{"compound": "CuMoO4", "space_group": "Cmcm", "method": "r2SCAN+U", "elastic shear modulus [GPa]": 35, "elastic modulus [GPa]": 92}
{"compound": "Ca2Fe2O7", "space_group": "Fd-3m", "method": "DFT-r2SCAN", "elastic shear modulus [GPa]": 99, "elastic modulus [GPa]": 247}
{"compound": "Mn4IrGa", "space_group": "Amm2", "method": "DFT-r2SCAN", "elastic shear modulus [GPa]": 59, "elastic modulus [GPa]": 151}
{"compound": "HfZr3W3", "space_group": "P6mm", "method": "DFT-r2SCAN", "elastic shear modulus [GPa]": 50, "elastic modulus [GPa]": 137}
{"compound": "CoPd5Se4", "space_group": "I222", "method": "DFT-r2SCAN", "elastic shear modulus [GPa]": 33, "elastic modulus [GPa]": 91}
{"compound": "Fe2TiO4", "space_group": "P2/c", "method": "r2SCAN+U", "elastic shear modulus [GPa]": 46, "elastic modulus [GPa]": 123}
{"compound": "Ba3Sc2Ir2O12", "space_group": "Pn-3m", "method": "DFT-r2SCAN", "elastic shear modulus [GPa]": 93, "elastic modulus [GPa]": 232}
{"compound": "GaGeSb", "space_group": "P-3m1", "method": "r2SCAN+rVV10", "elastic shear modulus [GPa]": 36, "elastic modulus [GPa]": 90}
{"compound": "MnPdPt2", "space_group": "P4/mmm", "method": "DFT-r2SCAN", "elastic shear modulus [GPa]": 81, "elastic modulus [GPa]": 213}
{"compound": "AgPbSnSbTe4", "space_group": "Pmmm", "method": "DFT-r2SCAN", "elastic shear modulus [GPa]": 23, "elastic modulus [GPa]": 61}
{"compound": "CaB2C2", "space_group": "I4/mcm", "method": "r2SCAN+rVV10", "elastic shear modulus [GPa]": 105, "elastic modulus [GPa]": 254}
{"compound": "tetragonal LiMnO2", "space_group": "I4_1/amd", "method": "r2SCAN+U", "elastic shear modulus [GPa]": 72, "elastic modulus [GPa]": 179}
{"compound": "LiPbMnTa2S5", "space_group": "P3m1", "method": "DFT-r2SCAN", "elastic shear modulus [GPa]": 31, "elastic modulus [GPa]": 83}
{"compound": "MgZnFe4O8", "space_group": "R3m", "method": "r2SCAN+U", "elastic shear modulus [GPa]": 79, "elastic modulus [GPa]": 207}
{"compound": "Rh32Be15Si17", "space_group": "Im-3m", "method": "DFT-r2SCAN", "elastic shear modulus [GPa]": 105, "elastic modulus [GPa]": 276}
{"compound": "PbBiTe3", "space_group": "R-3", "method": "r2SCAN+rVV10", "elastic shear modulus [GPa]": 12, "elastic modulus [GPa]": 31}
{"compound": "NaFeSe2", "space_group": "P1", "method": "r2SCAN+rVV10", "elastic shear modulus [GPa]": 12, "elastic modulus [GPa]": 33}
{"compound": "MnFe11B24", "space_group": "Pm", "method": "DFT-r2SCAN", "elastic shear modulus [GPa]": 249, "elastic modulus [GPa]": 595}
{"compound": "modderite (CoAs)", "method": "DFT-r2SCAN", "elastic shear modulus [GPa]": 87, "elastic modulus [GPa]": 220}
{"compound": "CoMn3O4", "space_group": "Amm2", "method": "r2SCAN+U", "elastic shear modulus [GPa]": 22, "elastic modulus [GPa]": 61}
{"compound": "Cs2HgO2", "space_group": "I4/mmm", "method": "DFT-r2SCAN", "elastic shear modulus [GPa]": 10, "elastic modulus [GPa]": 25}
{"compound": "FePd2Be3", "space_group": "P4/mmm", "method": "DFT-PBEsol", "elastic shear modulus [GPa]": 102, "elastic modulus [GPa]": 260}
{"compound": "RbSc3In3(NO2)F20", "space_group": "Pm", "method": "DFT-r2SCAN", "elastic shear modulus [GPa]": 29, "elastic modulus [GPa]": 71}
{"compound": "Cr3Mo3N5", "space_group": "Cm", "method": "DFT-r2SCAN", "elastic shear modulus [GPa]": 142.5, "elastic modulus [GPa]": 369}